LiOsO3 (11-20) surface in R-3c, 10.2 Å thin film
functional: GGA-PBE
electron work function: 5.23 eV

Ti4NbN5 (001) surface in Immm, 15.2 Å thin film
functional: GGA-PBE
electron work function: 3.04 eV

Fe2CoMn in P4/mmm, (110) surface, 5.9 Å film
functional: GGA-PBE
electron work function: 4.71 eV

Ti8CN3 (100) surface in Cmmm, 7.0 Å thin film
functional: GGA-PBEsol
electron work function: 3.53 eV

AuGa (010) surface in Pnma, 7.5 Å thin film
functional: r²SCAN
electron work function: 4.35 eV

ordered Ta0.5Nb0.5Sb (010) surface in Imm2, 9.3 Å thin film
functional: GGA-PBE
electron work function: 4.57 eV

ordered Sb2Te2.5Se0.5 (010) surface in Cm, 6.3 Å thin film
functional: r²SCAN
electron work function: 4.42 eV

PdAu (10-10) surface in R-3m, 4.1 Å thin film
functional: GGA-PBEsol
electron work function: 5.43 eV

CoFe, (100) film, around 8 Å in thickness
functional: LDA
electron work function: 4.14 eV

ordered Mg0.5Zn0.5O, (010) film, t_film ≈ 11 Å, surface ∥ parent {10-10}_hex, Cu replacing the outermost Mg
functional: GGA-PBEsol
electron work function: 6.04 eV

rock-salt TiN in Fm-3m, (001) surface, 6.4 Å film
functional: GGA-PBEsol
electron work function: 3.02 eV
experiment: TiN (Fm-3m): work function 3.74 eV

WMoC (010) surface in Pna21, 12.2 Å thin film
functional: GGA-PBE
electron work function: 4.20 eV

HfTaSe4 in P2/m, sheet, 1 layer thick
functional: LDA
electron work function: 5.09 eV

Fe3Co (010) surface in Cmmm, 8.1 Å thin film
functional: GGA-PBE
electron work function: 4.83 eV

ScCu2N2I (11-20) surface in P-6m2, 4.8 Å thin film
functional: LDA
electron work function: 4.95 eV

Zr3RuW2Si3, (010) film, ~12 Å thick ({10-10} of the parent hexagonal lattice)
functional: PBEsol+SOC
electron work function: 3.95 eV

FePt2Ni in P4/mmm, (110) surface, 3.8 Å film
functional: GGA-PBE
electron work function: 5.20 eV

CoCuAl2 in Pmn21, (100) surface, 6.2 Å film
functional: LDA
electron work function: 4.76 eV

MoReS4 in Cm, sheet, 1 layer thick
functional: LDA
electron work function: 4.63 eV

Sb3GaSe4Te2, Br_Se center (site 1 of 4) in a sheet, 1 in every 8 substituted
functional: HSE
remark: doubtful
electron work function: 4.38 eV

NbMo5 (010) surface in Cmmm, 6.7 Å thin film
functional: GGA-PBE
electron work function: 4.83 eV

Sc3Cd (0001) surface in P63/mmc, 15.6 Å thin film
functional: WC
electron work function: 3.72 eV

TaCu in R-3m, (10-10) surface, 6.4 Å film
functional: GGA-PBE
electron work function: 4.57 eV

Ag (0001) surface in R-3m, 4.7 Å thin film
functional: revPBE
electron work function: 4.29 eV
experiment: Ag (phase not stated): work function 4.64 eV (one particular crystal face)

MoReSe4 in Cm, sheet, 1 layer thick
functional: rev-vdW-DF2
electron work function: 4.45 eV

HfZrSe2Te2 in Pm, sheet, 1 layer thick
functional: LDA
remark: doubtful
electron work function: 5.13 eV

LaCu2 (11-20) surface in P6/mmm, 8.6 Å thin film
functional: GGA-PBEsol
electron work function: 3.50 eV

ordered W0.5Mo0.5Si2, (010) film, ~8 Å thick ({001} of the parent tetragonal lattice), outermost Si replaced by As
functional: GGA-PBE
remark: doubtful
electron work function: 4.78 eV

PdNiGeSi in P21, (001) surface, 16.7 Å film
functional: GGA-PBEsol
electron work function: 4.60 eV

BeCo (110) surface in Pm-3m, 7.3 Å thin film
functional: GGA-PBEsol
electron work function: 4.97 eV

Pt3Se4Te2 in P3m1, sheet, 2 ML
functional: LDA
remark: doubtful
electron work function: 5.11 eV

HfMoAs2 in Imm2, (010) surface, 7.1 Å film
functional: GGA-PBEsol
electron work function: 4.46 eV